## Cd4S3Se (C2/m), Br substituting for S (site 2 of 2), 1 in 12
DFT-PBEsol results
mean density of states in a window of roughly ±0.4 eV centred on EF: 0.071 states/eV per atom

## As2NbSi2Zr (P4mm), Ti atom occupying a Zr lattice site, on 1 of 4 sublattice sites
r²SCAN-L results
mean density of states in a window of roughly ±0.4 eV centred on EF: 0.289 states/eV per atom

## BaPdS2 (110) surface (Cmcm), 5.7 Å slab
DFT-r2SCAN results
CBM depth below vacuum: 2.74 eV

## PtNi3Al4 (I4/mmm)
DFT-PBEsol results
mean density of states in a window of roughly ±0.4 eV centred on EF: 0.438 states/eV per atom

## N5Nb4 (100) surface (I4/m), 6.8 Å slab
DFT-r2SCAN results
mean density of states in a window of roughly ±0.2 eV centred on EF: 0.282 states/eV per atom

## AgSeY2 (001) surface (Cmcm), 4.1 Å slab
MS-PBEl results
mean density of states in a window of roughly ±0.2 eV centred on EF: 0.752 states/eV per atom

## CdMgTe6Zn4 (P3m1), neutral Cd vacancy, 48-atom supercell, elemental reference states
DFT-PBEsol results
remark: doubtful
defect formation enthalpy ΔHf: 1.99 eV

## Zn2VO4 (Imma), Li substituting for Zn (4-fold site), 1 in 8
DFT-r2SCAN results
ΔE_sub: -0.71 eV

## AlCuZr (P-6m2), neutral Zr vacancy (site 2 of 2), 36-atom supercell, elemental reference states
DFT (LDA) results
remark: doubtful: it includes the strain energy of another functional's geometry
defect formation enthalpy ΔHf: 3.48 eV

## AlC2Cr4Ge (11-20) surface (P-6m2), 5.7 Å slab
DFT-r2SCAN results
mean density of states in a window of roughly ±0.2 eV centred on EF: 0.430 states/eV per atom
spin polarisation of the electronic states near the Fermi level: -2.13 %

## Al3CoCu2 (11-20) surface (P3m1), 5.4 Å slab
vdW-DF-cx results
remark: doubtful: it includes the strain energy of another functional's geometry
surface energy γ: 1.87 J/m^2

## Sn2Ti5 (C2/m), Sc atom occupying a Ti lattice site (site 1 of 3), on 1 of 20 sublattice sites
r²SCAN+D3(BJ) results
mean density of states in a window of roughly ±0.4 eV centred on EF: 0.973 states/eV per atom

## LaCuNiGe2 (P4/nmm)
DFT-PBEsol results
minimum optical phonon frequency ω_min at the Γ point (imaginary modes negative): 73.00 cm^-1

## As2W (C2/m), Te atom occupying a W lattice site, on 1 of 12 sublattice sites
rev-vdW-DF2 results
remark: doubtful: it includes the strain energy of another functional's geometry
ΔE_sub: 2.85 eV

## La3N3Ni2P2 (100) surface (I4/mmm), 5.7 Å slab
r²SCAN+rVV10 results
surface energy γ: 1.79 J/m^2

## IrPtZr4 (101) surface (P4/mcc), 8.4 Å slab
DFT-r2SCAN results
surface energy γ: 1.83 J/m^2

## Al3InN4 (R3m)
RS-DDH results
calculated widest band gap in the vicinity of the Fermi level: 2.848 eV
calculated gap between the highest occupied and lowest unoccupied levels: 2.848 eV

## B1 NNd (110) surface, 8.8 Å slab
DFT-PBEsol results
work function Φ: 1.95 eV

## Cd2S5SeZn4 (Pm), Al atom occupying a Cd lattice site (next to 3 S and 1 Se), on 1 of 4 sublattice sites
DFT-r2SCAN results
ΔE_sub: 0.76 eV

## AgHfZn14 (Amm2), neutral Zn vacancy (next to 1 Ag, 1 Hf and 12 Zn), calculated in a cell of 32 atoms
HSE12 results
mean density of states in a window of roughly ±0.4 eV centred on EF: 0.246 states/eV per atom

## Ge5Nb4Pt5 (C2), neutral Pt vacancy (7-fold site), calculated in a cell of 28 atoms
DD-r²SCANH results
calculated widest band gap in the vicinity of the Fermi level: 0.859 eV
calculated gap between the highest occupied and lowest unoccupied levels: 0.859 eV

## MgPt6Sn (P4/mmm), neutral Pt antisite on the Sn site, 32-atom supercell, elemental reference states
r²SCAN+rVV10 results
defect formation enthalpy ΔHf: 2.21 eV

## InGa6As5Sb2 (Imm2)
DFT-r2SCAN results
unit-cell edge length a: 4.143 Å
cell length b: 4.151 Å
c-axis lattice parameter: 41.04 Å

## CdSe2Te3Zn4 (11-20) surface (R3m), 4.2 Å slab
DFT-HSE06 results
ionisation energy: 6.12 eV

## Sr2Pd3Ge (R-3m)
DFT-HSE06 results
mean density of states in a window of roughly ±0.4 eV centred on EF: 0.340 states/eV per atom

## Cs3La2NaO12Ru2 (P-4m2)
DFT-r2SCAN results
calculated band gap Eg: 0.00 eV

## Fe3Ge (Pm-3m)
PBEsol+DMFT results
long-time d-shell moment in the paramagnet (maximum over sites): 1.514 μ_B
max. d-shell μ_inst: 2.178 μ_B

## Co2La2Mg3 (100) surface (C2/m), 9.9 Å slab
DFT-r2SCAN results
mean NN distance: 2.659 Å
slab thickness between the outermost nuclei: 8.401 Å
shortest interatomic distance: 2.229 Å

## Ge2RuW (Fm-3m)
DFT-PBEsol results
minimum optical phonon frequency ω_min at the Γ point (imaginary modes negative): 62.99 cm^-1

## Pd5Sc4Y (110) surface (P4/mmm), 4.7 Å slab
DFT-HSE06 results
remark: doubtful: it includes the strain energy of another functional's geometry
surface energy γ: 1.14 J/m^2

## Be2CaN2 (100) surface (I4/mcm), 11.1 Å slab
DFT-r2SCAN results
CBM depth below vacuum: 2.76 eV

## NbO4V (Pmma), neutral Nb vacancy, calculated in a cell of 24 atoms
mBEEF results
remark: doubtful: the average over energy may be far from the value at the Fermi level itself, and can even change the other way
mean density of states in a window of roughly ±0.4 eV centred on EF: 0.119 states/eV per atom